DFT results

Compound; Space group; Method; Result
Cl1 Fe1 O1; Pmmn, orthorhombic; r²SCAN+U+rVV10; "electric field gradient Vzz at Fe -4.63 ×10²¹ V/m²; Fe quadrupolar asymmetry parameter ηQ 0.36; electric field gradient Vzz at O 2.27 ×10²¹ V/m²; O quadrupolar asymmetry parameter ηQ 0.31; magnitude of the O quadrupole coupling constant 1.41 MHz; frequency of the uppermost O NQR line 0.414 MHz"
Mg14 Ni1 O16 V1; P4/mmm, tetragonal; r²SCAN+U; "electric field gradient Vzz at Ni 0.45 ×10²¹ V/m²; Ni quadrupolar asymmetry parameter ηQ 0.00; magnitude of the Ni quadrupole coupling constant 1.76 MHz; frequency of the uppermost Ni NQR line 0.878 MHz; electric field gradient Vzz at V -0.98 ×10²¹ V/m²; V quadrupolar asymmetry parameter ηQ 0.00"
C19H17NS; P-1; r²SCAN+rVV10; "electric field gradient Vzz at N -9.65 ×10²¹ V/m²; N quadrupolar asymmetry parameter ηQ 0.48; magnitude of the N quadrupole coupling constant 4.77 MHz; frequency of the uppermost N NQR line 4.15 MHz; electric field gradient Vzz at S -31.7 ×10²¹ V/m²; S quadrupolar asymmetry parameter ηQ 0.55"
GaSn2Bi; P4/mmm; r²SCAN+rVV10; "electric field gradient Vzz at Ga 0.58 ×10²¹ V/m²; Ga quadrupolar asymmetry parameter ηQ 0.00; magnitude of the Ga quadrupole coupling constant 2.41 MHz; frequency of the uppermost Ga NQR line 1.20 MHz; electric field gradient Vzz at Sn 3.10 ×10²¹ V/m²; Sn quadrupolar asymmetry parameter ηQ 0.81"
KCo(HCO2)3; C2/c, monoclinic; r²SCAN+U; "electric field gradient Vzz at K 2.83 ×10²¹ V/m²; K quadrupolar asymmetry parameter ηQ 0.05; magnitude of the K quadrupole coupling constant 4.13 MHz; frequency of the uppermost K NQR line 2.07 MHz; electric field gradient Vzz at Co 10.1 ×10²¹ V/m²; Co quadrupolar asymmetry parameter ηQ 0.14"
Bi2 Mg2 Pb1; P-3m1, trigonal; r²SCAN+rVV10; "electric field gradient Vzz at Bi 3.72 ×10²¹ V/m²; Bi quadrupolar asymmetry parameter ηQ 0.00; magnitude of the Bi quadrupole coupling constant 37.9 MHz; frequency of the uppermost Bi NQR line 6.32 MHz"
La1 Ni1 Pd1 Sb2; P4/nmm, tetragonal; r²SCAN; "electric field gradient Vzz at La 3.19 ×10²¹ V/m²; La quadrupolar asymmetry parameter ηQ 0.00; magnitude of the La quadrupole coupling constant 15.9 MHz; frequency of the uppermost La NQR line 3.40 MHz; electric field gradient Vzz at Ni -0.83 ×10²¹ V/m²; Ni quadrupolar asymmetry parameter ηQ 0.00"
Cl1 Gd1 O3 Ti1; C2/m, monoclinic; r²SCAN; "electric field gradient Vzz at Gd -20.1 ×10²¹ V/m²; Gd quadrupolar asymmetry parameter ηQ 0.51; magnitude of the Gd quadrupole coupling constant 617 MHz; frequency of the uppermost Gd NQR line 322 MHz; electric field gradient Vzz at Ti 3.86 ×10²¹ V/m²; Ti quadrupolar asymmetry parameter ηQ 0.47"
Al2 In1 Y1; P4/mmm, tetragonal; r²SCAN; "electric field gradient Vzz at Y -0.86 ×10²¹ V/m²; Y quadrupolar asymmetry parameter ηQ 0.00; electric field gradient Vzz at In 10.2 ×10²¹ V/m²; In quadrupolar asymmetry parameter ηQ 0.00; magnitude of the In quadrupole coupling constant 190 MHz; frequency of the uppermost In NQR line 31.6 MHz"
Fr1 Li1 Mg1 Se2; I-4m2, tetragonal; r²SCAN+rVV10; "electric field gradient Vzz at Fr -5.54 ×10²¹ V/m²; Fr quadrupolar asymmetry parameter ηQ 0.00; electric field gradient Vzz at Li 0.00 ×10²¹ V/m²; electric field gradient Vzz at Mg 0.77 ×10²¹ V/m²; Mg quadrupolar asymmetry parameter ηQ 0.00; magnitude of the Mg quadrupole coupling constant 3.69 MHz"
Ge1 Mn1 O6 Rh1; P4_2nm, tetragonal; r²SCAN+U; "electric field gradient Vzz at Mn 1.48 ×10²¹ V/m²; Mn quadrupolar asymmetry parameter ηQ 0.60; magnitude of the Mn quadrupole coupling constant 11.8 MHz; frequency of the uppermost Mn NQR line 3.34 MHz; electric field gradient Vzz at Rh -13.9 ×10²¹ V/m²; Rh quadrupolar asymmetry parameter ηQ 0.17"
C20H22AuF6N2O6Sb; P-1, triclinic; r²SCAN+rVV10; "electric field gradient Vzz at N 2.93 ×10²¹ V/m²; N quadrupolar asymmetry parameter ηQ 0.47; magnitude of the N quadrupole coupling constant 1.45 MHz; frequency of the uppermost N NQR line 1.25 MHz; electric field gradient Vzz at Sb -1.02 ×10²¹ V/m²; Sb quadrupolar asymmetry parameter ηQ 0.91"